First-principles data

- amorphous Ga-Zn mixed oxide with a molar Ga-to-Zn ratio of 1:1, O atom (neighbours Ga at 1.84 Å (which has 4 O), Ga at 1.84 Å (4 O), Zn at 2.03 Å (4 O); 2.49 Å from the defect) at interstitial H (charge 0; as H on metal; nearest metals Zn at 1.7 Å, Zn at 1.8 Å, Ga at 3.2 Å, Ga at 3.3 Å and Ga at 3.3 Å): HSE06 on r2SCAN geometries (remark: a learned potential made the glass; the structure isn't a minimum in HSE06; this form is never the stable one in HSE06) l = 0 component of the spin population in the atom's PAW augmentation sphere 0.004 electrons, α minus β p-electron population in the atom's PAW sphere 0.062 electrons
- ZrN (zirconium nitride) (space group Fm-3m), vacancy-mediated copper diffusion, substituting for Zr, as a complex with a vacant Zr site: DFT-r2SCAN Bader atomic charge of copper in the transition-state configuration 0.51 e, μ(Cu) at the transition state 0.0 μ_B, relaxation volume ΔV_rel at the transition state 1.1 Å^3, nearest copper-nitrogen distance at the transition state 2.00 Å
- Σ29 (520)[001] symmetric tilt grain boundary in fluorite NiSi2: DFT-r2SCAN (remark: a lower structure may exist; may depend on the cell's size) distance from the center of the largest interstitial hole to the nearest nucleus 2.59 Å
- SiH2(NHtBu)2 adsorbed on Ru(0001), with a full layer of H in fcc hollows, coverage 0.63 per nm², reacted: SiC8H23N2 (with H from the surface, on Ru): rev-vdW-DF2 (remark: not checked against measurements; other products may be lower) reactive adsorption energy from the gas (negative if exothermic) -0.97 eV
- aqueous-phase Si–O bond scission in the SiO2 cluster model Si(OSiH3)2F-OSiH3 by HO2⁻ without O–O cleavage in the anion, 3 additional explicit H₂O, etchant at 1 mol L⁻¹, associative reaction path: r2SCAN-D4/SMD//B3LYP-D4 (remark: this method missed its lab check; the change with temperature is unreliable) log10 of the per-bond transition state theory rate in s⁻¹ at 80 °C in 1 M etchant 3.4
- multilayer WSe2 with 5 layers in AbA-CaC-AbA-CaC-AbA registry, stacking written from the bottom layer up, anion sites capitalized: rev-vdW-DF2 (remark: not checked against measurements) valence-band maximum (VBM) vs. vacuum above the slab -5.113 eV, CB edge position vs. top vacuum level -4.050 eV
- NiCp2 adsorbed on bare Cu(111), adsorbed without dissociation, 1.14/nm²: vdW-DF2 (remark: the same calculation in r2SCAN+rVV10 missed its lab check) E_slab+ads − E_slab − E_ads,free -0.57 eV
- 4H-silicon carbide (space group P63mc), tantalum dopant on a silicon site (Ta_Si), 4H phase, silicon k position, q = +1, orientation-averaged, no scattering by free electrons or holes: HSE06 (partly with r2SCAN force constants) + T-matrix and Boltzmann transport (remark: the same calculation in r2SCAN missed its lab check on dopants that give free carriers; the defect's scattering is probably a little low; rough, as it's largely extrapolated to long waves; from a small supercell, whose images affect the defect strongly) lattice thermal conductivity κL (300 K, 1e21 defects/cm³) 40.1 W m-1 K-1
- O at an interstitial site in a-Ga2O3, site hosting a peroxo group at defect charge 0, each O bound to two Ga (1.88, 2.15 Å for one and 1.98, 2.08 Å for the other), Fermi level at the bottom of the conduction band, with respect to 1/2 O2: HISS (remark: a learned potential made the glass; not checked against measurements, and a related check on crystals missed; a single hole may be bound too weakly; one site in one model) formation energy at charge -1 -0.97 eV
- bare tungsten(110), reaction HfCp(NMe2)3 → C11H22HfN3* + H* (by C-H scission; HfCp(NMe2)3 = (cyclopentadienyl)tris(dimethylamido)hafnium) at a full inhibitor layer of pyrrole (bound by pyrrole → C4H4N* + ½ H2; 4.7 per nm²), less one molecule per cell,, 10 Pa gas pressure, 1.48 nm² cell: transition-state theory on rev-vdW-DF2//r2SCAN+rVV10 (remark: not checked against measurements; a product has no bond to the surface, and might desorb; assumes that the H is carried off; with estimated vibrations) log10 of net reaction events per site per second at 150 °C, disregarding competing reactions -5.1, log10 of net reaction events per site per second at 250 °C, disregarding competing reactions -5.5, log10 of net reaction events per site per second at 350 °C, disregarding competing reactions -5.8
- amorphous HfO2 surface bearing 6.7 OH groups per nm², reaction O-[C4H12NSi]* + Hf(OtBu)4 → O-Hf(OtBu)3* + [C4H12NSi]OtBu (Hf(OtBu)4 = tetrakis(tert-butoxo)hafnium) at a full inhibitor layer of bis(dimethylamino)dimethylsilane (bound by SiMe2(NMe2)2 + H* → SiC4H12N* + C2H7N; 1.7 per nm²), less one molecule per cell,, cell footprint 1.19 nm²: ωB97M-V//r2SCAN+rVV10 (remark: not checked against measurements; crowded by its periodic images; from a constrained structure, not a true saddle; one patch of a glass that a learned potential made) Ea from the adsorbed state 1.35 eV
- Ti2CN (space group I41/amd), Ag on N's site, an ordered alloy: DFT-r2SCAN (remark: not checked against measurements) heat of solution of silver (references: bulk Ag, N2) 8.05 eV
- Si at the Σ9 (221)[1-10] symmetric tilt grain boundary in bcc Mo, one solute atom per 0.89 nm²: DFT-PBEsol (remark: only its sign in r2SCAN was checked against measurements) Rice-Wang ΔW_sep per solute, most favorable free-surface site on either side of the fracture (< 0 embrittling) -0.15 eV
- amorphous InGaZnO4 of low density (5.24 g/cm³), Ga atom (bonded to 3 O and 1 H; to 4 O without the defect; 1.84 Å from the defect) at an O vacancy holding one H (charge +1; as H on metal; the missing O was bonded to 2 Ga and 1 Zn; nearest metals Ga at 1.7 Å, Ga at 1.8 Å, Zn at 3.4 Å, Ga at 3.9 Å and In at 3.9 Å): DFT-r2SCAN (remark: such values missed their lab check; a learned potential made the glass) gallium-71 quadrupolar coupling C_Q 33.3 MHz, ηQ 0.30
- a free-standing (111) film of 2 cation layers cut from monoclinic (P21/c) ZrO2, bare: HSE06 on r2SCAN+rVV10 geometries (remark: not checked against measurements) surface energy σ (mean of both faces) 1.22 J/m^2, E_rel (reference: bulk monoclinic P21/c) 941.3 meV per cation, absolute vacuum-level difference between the two surfaces 0.00 eV
- methyl-terminated OSG (SiCOH) with Me/Si ≈ 0.33 (Si30C10O55H30 cell), one H2 molecule, bottleneck of one cell, d(center–nearest atom) = 2.11 Å in the unperturbed host, guest–host d_min = 2.25 Å for H···H: r2SCAN on r2SCAN+rVV10 geometries (remark: not checked against measurements; the glass is a bond-switching model; the top is approximate, as no saddle converged) activation energy of permeability (peak of the lowest-barrier path across the glass, gas-phase reference) 0.24 eV, ETS − E_min for diffusion (TS: highest point of the easiest path through the glass, min: lowest-energy site) 0.27 eV
- 10-cation-layer free-standing (11-20) slab of hexagonal wurtzite ZnO (P63mc), H2O uptake: 4 per 29 Å² per face: r2SCAN+rVV10 (remark: not checked against measurements) separation of cation layers 1 and 2 (layer 1 outermost, mean of the two faces) 1.843 Å, separation of cation layers 2 and 3 (layer 1 outermost, mean of the two faces) 1.524 Å, separation of cation layers 3 and 4 (layer 1 outermost, mean of the two faces) 1.661 Å, separation of cation layers 4 and 5 (layer 1 outermost, mean of the two faces) 1.587 Å, separation of cation layers 5 and 6 (layer 1 outermost, mean of the two faces) 1.639 Å
- Co (space group P63/mmc), Mg on Co's site at the basal ⟨a⟩ edge dislocation, Burgers vector 1/3⟨11-20⟩, line along ⟨1-100⟩, glide plane (0001), one defect per 8.7 Å of line: RPBE distance between Mg and its closest neighboring atom at the core 2.53 Å, net charge of Mg at the dislocation core from Löwdin population analysis 1.02 e, Hirshfeld-projected atomic moment of magnesium at the dislocation core 0.08 μ_B, lowest-energy site to core center distance 3.1 Å, excess Voronoi volume of the lowest-energy site, evaluated in the undecorated dislocation core 6.3 %
- NH3 adsorbed on Si0.5Ge0.5(100) terminated by OH at every dimer Si and H at every dimer Ge, on alternating sides of the row, adsorbed without dissociation, 0.82/nm²: r2SCAN+rVV10 (remark: one random arrangement of the alloy) net Bader charge of the adsorbate 0.07 e, vacuum level shift upon adsorption -0.29 eV
- Zr on Mo's site beside a vacancy of S in free-standing monolayer 2H-MoS2: DFT-HSE06 (remark: such sites, shapes and spins missed their lab check) net Bader charge of Zr in the -1 charge state 1.85 e, μ_spin, net, at charge -2 0.0 μ_B, minimum Zr–S distance for defect charge -2 2.50 Å, net Bader charge of Zr in the -2 charge state 1.83 e
- gas-phase reaction Sc(OEt)3 + NH3 → Sc(NH2)(OEt)2 + EtOH: ωB97M-V//PBE0-D3(BJ) (remark: not checked against measurements) ΔrH(298 K) 71.8 kJ/mol, ΔGr at 298 K and 1 bar 73 kJ/mol, ΔGr at 500 K and 1 bar 71 kJ/mol, ΔGr at 700 K and 1 bar 69 kJ/mol
- gaseous Si(OMe)(OEt), name: ethoxo(methoxo)silicon: binary-encounter-Bethe (BEB) theory on Hartree-Fock orbitals with an ωB97M-V threshold (remark: not checked against measurements) σ_ion (total, electron impact, 70 eV) 13.7 Å², σ_ion (total, electron impact, 100 eV) 13.5 Å², σ_ion (total, electron impact, 200 eV) 11.0 Å², σ_ion (total, electron impact, 500 eV) 6.54 Å², σ_ion (total, electron impact, 1000 eV) 3.99 Å²
- single gas-phase pair of neutral Ti and Xe atoms, lowest state found, E(AB) − E(A) − E(B): scalar-relativistic PBE0 (remark: not checked against measurements) energy relative to the separated atoms at R = 0.25 Å 11873.1 eV, energy relative to the separated atoms at R = 0.3 Å 7640.1 eV, energy relative to the separated atoms at R = 0.35 Å 5164.9 eV, energy relative to the separated atoms at R = 0.4 Å 3639.2 eV, energy relative to the separated atoms at R = 0.45 Å 2653.0 eV, energy relative to the separated atoms at R = 0.5 Å 1960.2 eV
- In-Ga-Zn oxide (amorphous, 2:1:1 metal atomic ratio), O atom (bonded to 2 Ga and 1 Zn; 3.78 Å from the defect) at interstitial H (charge -1; as a hydroxyl; nearest metals Zn at 2.4 Å, Zn at 2.5 Å, In at 2.6 Å, In at 2.8 Å and In at 3.0 Å): DFT-r2SCAN (remark: such values missed their lab check; a learned potential made the glass; metals trap two of the electrons, and in HSE06 such forms are almost never as stable as charge +1) ¹⁷O quadrupolar coupling constant C_Q 3.90 MHz, ηQ 0.86